First-principles data

gas-phase HfCl4⁺ production via e⁻ + HfCl4(PH3) → HfCl4⁺ + PH3 + 2e⁻
functional: PBE0-D3(BJ)//ωB97X-D3(BJ)
remark: not checked against measurements
thermochemical threshold Eth(0 K): 11.68 eV

amorphous mixed oxide of indium, gallium and zinc in the atomic proportions 4:1:1, O atom (bonded to 2 In and 2 Ga; 3.60 Å from the defect) at interstitial H (charge +1; as a hydroxyl; nearest metals In at 2.4 Å, In at 2.6 Å, In at 2.7 Å, Zn at 2.7 Å and In at 3.1 Å)
functional: HSE06 on r2SCAN geometries
remark: such values missed their lab check; a learned potential made the glass
¹⁷O NMR quadrupolar coupling parameter C_Q: 4.20 MHz

amorphous HfO2/amorphous SiO2 stack sandwiched between TiN(001) electrodes with 1.7 additional oxygen atoms/nm², interstitial O (3.2 Å into the electrode from the electrode's outer plane against the amorphous HfO2; nearest its centre are O at 0.0 Å, Ti at 1.9 Å and Ti at 1.9 Å) in a stack
functional: PBEsol on r2SCAN geometries
remark: atoms' shifts narrowly missed their lab check; one small model of the interface
initial-state Ti 2p BE with the defect minus that without it, for one atom 3.5 Å from the defect center: 0.04 eV

gas-phase ligand exchange Rh(C2H4)2Cp + Al(CH3)3 → Rh(C2H4)2(CH3) + Al(CH3)2Cp
functional: ωB97X-D3(BJ)
bond length r(Rh–C) (reactant 1, reacting bond): 2.20 Å
MBO(Rh–C) for the reacting bond in the first reactant: 1.83
Rh Hirshfeld charge (first reactant): 0.37 e
Al–C bond length (reacting bond, second reactant): 1.96 Å
Mayer bond order of the second reactant's reacting aluminum–carbon bond: 1.05
Hirshfeld partial charge on the Al atom of the second reactant: 0.59 e

the reaction CH3CH2C(O)CHCHC* + O* → CH3CHC(O)CHCHC* + OH* on Rh(211)
functional: optB88-vdW//rev-vdW-DF2
remark: not checked against measurements
ΔE of reaction with adsorbates at infinite separation: -0.19 eV

the reaction CHC* → CH* + C* on Si-terminated PtSi(011) (axes b < a < c)
functional: r2SCAN+rVV10//rev-vdW-DF2
remark: not checked against measurements; the surface itself rearranges
ΔE of reaction with adsorbates at infinite separation: 1.85 eV

cubic SrTiO3 [Pm-3m], Pb on Sr's site
functional: hybrid DFT (HSE06)
distance between Pb and its nearest neighbor O in the 0 charge state: 2.65 Å
magnitude of the Pb displacement from its lattice site for defect charge 0: 0.05 Å

zincblende gallium arsenide [F-43m, no. 216], phosphorus-on-gallium substitution, charge +1, spin 1/2, about C3v symmetry, nucleus: As with 1 P at 2.46 Å and 3 Ga at 2.48 to 2.49 Å, with the most spin, mean of 3 alike
functional: PBEsol on HSE06 geometries
remark: the isotropic part lacks core polarization; in a test radical the isotropic part was over 25% off the all-electron value
⁷⁵As isotropic hyperfine coupling constant a_iso: 213 MHz
⁷⁵As dipolar hyperfine coupling A_dip (A∥ = A_iso + 2A_dip): 41.7 MHz

gaseous nPr⁻, singlet, anion of: propyl radical
functional: ωB97X-D3(BJ)
remark: the ion is at best metastable
length of the shortest C-C bond: 1.518 Å
maximum carbon-carbon bond distance: 1.550 Å
shortest C–H bond length: 1.096 Å
longest C–H bond length: 1.106 Å

interstitial O in a stack of orthorhombic Hf0.5Zr0.5O2 between TiN(111) electrodes with 5.6 more O per nm², distance to the outermost electrode plane 1.2 Å, interface 1, sheet density 6.3×10¹³ cm⁻²
functional: LAK
remark: one site in one model; the defect moves or rebonds away from this site; not checked against measurements
defect formation energy at the electrode Fermi level, referenced to O2 molecules: -4.53 eV

gaseous Nb(OEt)2, name: diethoxoniobium
functional: r2SCAN-D4//ωB97X-D3(BJ)
remark: not checked against measurements
ionisation energy (vertical): 6.92 eV
ionization energy (adiabatic): 6.45 eV
vertical electron affinity (VEA): 0.21 eV
EA_adiab: 0.25 eV
vertical detachment energy (VDE) of the anion: 0.25 eV

interstitial H near the Si3N4/Si(001) interface, 1.3 Å into the amorphous Si3N4 from interface 2, bonded to 1 N at charge +1, bonded to 1 Si at charge -1, Fermi level at the VBM of Si, against H2 molecules
functional: hybrid DFT (HSE06)
remark: one site in one model; not checked against measurements
formation energy of the defect with charge q = +1: -1.21 eV

a-SiO2 with OH coverage of 4.1 nm⁻², surface O atom (bonded to Si, and to Si of the adsorbate; 0.4 Å below the adsorbate-free surface's top heavy atom) beside the adsorbed product of the step O-SiHCl2* + H2O → O-SiHCl(OH)* + HCl (earlier: SiHCl3 binds at O-H and loses Cl as HCl), areal coverage of 0.69 per square nanometer
functional: r2SCAN on r2SCAN+rVV10 geometries
remark: one small patch, and a learned potential made the glass; the surface is metastable, as it has a lower form; the product may have lower forms
ground-state q_Bader(O): -1.62 e
atoms-in-molecules (AIM) charge on O with the core vacancy present and its charge counted: -0.90 e

w-aluminum nitride, antisite nitrogen on the aluminum sublattice, charge 0, Cs symmetry, atom: the defect's N, with 3 N as neighbours
functional: DFT (r2SCAN)
ωE (stiffest axis, all other atoms clamped): 612 1/cm
single-atom vibrational frequency along the axis of intermediate stiffness with all other atoms frozen: 579 1/cm
Einstein wavenumber along the softest principal axis (all other atoms fixed): 555 1/cm

wz-GaN:Ca,Ti with 4.17% Ca and 4.17% Ti as percentages of all cation sites, zero stress, one Ga44Ca2Ti2N48 special quasirandom structure (SQS), single-domain
functional: DFT (LDA)
remark: the same calculation in r2SCAN+rVV10 missed its lab check
piezoelectric strain coefficient d33: 3.6 pm/V
piezoelectric strain coefficient d31: -1.8 pm/V
piezoelectric strain coefficient d15: -3.6 pm/V
d33,f (clamped film, along c): 2.55 pm/V

InGaZnO4 in the amorphous phase, O atom (neighbours Ga at 1.84 Å (which has 5 O), Zn at 2.05 Å (6 O), In at 2.09 Å (5 O)), no defects, quench #2, broadening = 1 eV, energy calibrated to expt. ZnO peak
functional: LAK with a full core hole on r2SCAN geometries
remark: such values missed their lab check; a learned potential made the glass
leading-edge position of the O K-edge XAS at σ_abs = 0.25 Mb: 531.56 eV
O K-edge XAS centroid (528–548 eV): 538.60 eV
energy of the 1st of 3 peaks in the oxygen K-edge X-ray absorption spectrum: 534.5 eV
O K-edge absorption peak energy (2nd of 3 peaks): 540.5 eV
O K-edge absorption peak energy (3rd of 3 peaks): 542.9 eV

amorphous HfO2 between TiN(001) electrodes, O atom (bonded to 2 Hf at 2.00 Å and 1 Ti at 2.04 Å; 2.9 Å from the defect's centre; 2.0 Å into the amorphous HfO2 from the electrode's outer plane) at O on N's site (in the electrode's outer plane) in a stack
functional: r2SCAN ΔSCF
remark: atoms' shifts narrowly missed their lab check; one small model of the interface; the stack has a lower, rebuilt form; the shift's zero is unsure by a few tenths of an eV
ΔEB(O 1s) relative to the mean EB 3 to 5.5 Å from the metal in amorphous HfO2 without the defect: -0.41 eV

the gas-phase dissociative ionization e⁻ + Ti(OtBu) → Ti⁺ + OtBu + 2 e⁻
functional: ωB97M-V//ωB97X-D3(BJ)
remark: not checked against measurements; unsure, as CCSD(T) disagrees; a ground state's spin is unsure
thermochemical threshold Eth(0 K): 10.58 eV

a free-standing (001) film of 10 cation layers cut from rutile (P42/mnm) TiO2, 2×2 cell, with 4 × (O replaced by NH) on each face per 84 Å² cell
functional: one-shot HSE06 on r2SCAN+rVV10 orbitals and geometries
remark: not checked against measurements; sensitive to the arrangement of H; one-shot gaps come out too wide in this compound; the k-mesh can miss a band edge
EA (average of both surfaces): 2.50 eV
computed band gap Eg (counting any surface states): 3.61 eV

Al_Ta in a-Ta75Si25, averaged over sites
functional: PBEsol on r2SCAN geometries
remark: not checked against measurements; a learned potential made the glass; sites were chosen for an easy hop of the host's atom
Eb(solute–V_Ta), neighbouring pair, positive for attraction: 0.06 eV
vacancy-mediated migration barrier into an adjacent Ta vacancy: 0.31 eV
excess activation energy of vacancy-mediated hopping over Ta's own (hop barrier difference less vacancy binding): -0.19 eV

neutral Mg atom interacting with a neutral Co atom in vacuum, lowest electronic state found, classical scattering, repulsive part of the potential, Co projectile on a stationary Mg target, lab-frame energy
functional: scalar-relativistic r2SCAN
remark: not checked against measurements
nuclear stopping cross section at 342 eV: 393 eV Å²
nuclear stopping cross section at 1027 eV: 691 eV Å²
nuclear stopping cross section at 3425 eV: 1080 eV Å²
nuclear stopping cross section at 10274 eV: 1490 eV Å²

bare Co(0001) slab, reaction MoCl5 → MoCl5* (between the inhibitors) at a full inhibitor layer of acetylacetone (enol) (bound by Hacac → C5H7O2* + ½ H2; 2.7 per nm²), supercell area 1.47 nm², p_gas = 10 Pa
functional: transition-state theory on rev-vdW-DF2//r2SCAN+rVV10
remark: not checked against measurements; each molecule is taken to wait as the bound ion; from a constrained structure, not a true saddle; other bonds change too; the adsorbed precursor is ionized, so this holds only at about one per cell; the inhibitors move aside, over an unknown barrier; the product can fall back, so it assumes a further step that takes 1 s; the top may be a constrained point on the way into the layer; with estimated vibrations
log₁₀ of the net reaction rate per surface site (s⁻¹) at 250 °C, side reactions ignored: -5.6
log₁₀ of the net reaction rate per surface site (s⁻¹) at 400 °C, side reactions ignored: -6.2
log₁₀ of the net reaction rate per surface site (s⁻¹) at 550 °C, side reactions ignored: -7.6

silver interstitial in amorphous Ti35Al15N50, initially placed in the largest voids and relaxed, averaged over sites
functional: DFT (r2SCAN)
remark: this method missed its lab check; a learned potential made the glass; single hops understate the barrier to diffusion
lowest single-hop migration barrier: 1.61 eV
dissolution energy at the saddle point of the lowest-barrier hop, relative to bulk Ag: 3.48 eV

amorphous In-Ga-Zn oxide (In:Ga:Zn = 4:2:3), O atom (bonded to 3 In and 1 Ga at 2.12 to 2.29 Å), defect-free, quenched sample 3
functional: r2SCAN with semicore states
remark: such values missed their lab check; a learned potential made the glass
¹⁷O NMR quadrupolar coupling parameter C_Q: 2.17 MHz